Formula  Space group  Case  Functional  Remark  Result
tetragonal Cu₂AuPS₄  No. 121  -  r²SCAN  has imaginary modes  high-frequency relative permittivity 9.71; real part of the refractive index 3.12; optical birefringence 0.148; optical reflectivity at photon energies below Eg 0.264; αe 26.0 Å³ per formula unit; ωLO,max 485 cm-1
Ca2ScSbO6  P21/c  electrons  HSE06 + SOC  -  thermoelectric power at 900 K and a carrier density of 1e+18 cm⁻³ -681 μV K⁻¹; thermoelectric power at 900 K and a carrier density of 1e+19 cm⁻³ -484 μV K⁻¹; thermoelectric power at 900 K and a carrier density of 1e+20 cm⁻³ -293 μV K⁻¹; thermoelectric power at 900 K and a carrier density of 1e+21 cm⁻³ -132 μV K⁻¹
monoclinic gadolinium oxide  No. 12  300 K  r²SCAN  -  size of cubic forces relative to harmonic forces in per cent for classical thermal motion 14; four-phonon percentage of the total scattering rate of heat-carrying phonons 17; tunnelling contribution as a percentage of thermal conductivity 17
orthorhombic MnFe₂Sn₃  No. 65  -  r²SCAN  -  u_rms(Mn) along a at 298 K 0.069 Å; square root of the b-axis mean-square displacement of Mn at 298 K 0.074 Å; rms thermal displacement of Mn atoms parallel to c at 298 K 0.081 Å; u_rms(Fe) along a at 298 K 0.079 Å; square root of the b-axis mean-square displacement of Fe at 298 K 0.072 Å; rms thermal displacement of Fe atoms parallel to c at 298 K 0.075 Å